First-principles data

compound & symmetry & case & functional & result \\
\hline
Sc3Cu2Zn3 & P-62m & - & rev-vdW-DF2 & density of states within about 0.2 eV of the Fermi level 0.870 states/eV per atom \\
CPb$_5$Si$_2$ & P3m1 & - & mBEEF & theoretical band gap 0.00 eV \\
CCr$_3$NV & Imm2 & - & hybrid DFT (HSE06) & density of states within about 0.2 eV of the Fermi level 0.397 states/eV per atom \\
ZrRuGa & P-62m & - & WC & volume 16.2 Å³/atom \\
Ag$_3$GeZr$_2$ & Pmm2 & - & DFT (PBEsol) & volume 17.9 Å³/atom \\
KSSeY & R3m & - & DFT (PBEsol) & lowest optical phonon at the zone centre (negative if imaginary) 103.8 cm⁻¹; mean lattice thermal conductivity at 300 K 4.048 W/(m K); lattice thermal conductivity across the c axis at 300 K 5.042 W/(m K); lattice thermal conductivity along the c axis at 300 K 2.059 W/(m K); mean lattice thermal conductivity at 300 K with a single isotope of each element 4.115 W/(m K) \\
insoluble anhydrite (CaO$_4$S) & - & -0.8% axial strain in the [100] direction & DFT (r2SCAN) & energy relative to the unstrained cell 0.336 meV/atom; uniaxial stress, positive in tension -1.071 GPa \\
FInLi$_2$O$_2$ & P$\bar{3}$m1 & - & hybrid DFT (HSE06) & theoretical smallest direct gap 4.626 eV \\